First-principles data

With DFT-HSE06, we obtain for Cu3VS3Se in R3m (-0.75% uniaxial strain along [11-20]) a calculated smallest direct gap of 2.304 eV, an energy relative to the unstrained cell of 0.191 meV/atom and a uniaxial stress, positive in tension of -0.382 GPa. With DFT-PBEsol, we obtain for Al2BiSbTe4 in P2/m (on the lattice of Al2BiAsTe4) (remark: without LO-TO splitting) a top optical phonon of 243 cm⁻¹. With r2SCAN+SOC, we obtain for Rb2SnF2Cl4 in C2/m an energy of formation of -2.1 eV per atom. With DFT-r2SCAN, we obtain for NaIn2I3 in Immm (-4.5% biaxial strain in the (010) plane) (remark: without LO-TO splitting) a top optical phonon of 169 cm⁻¹.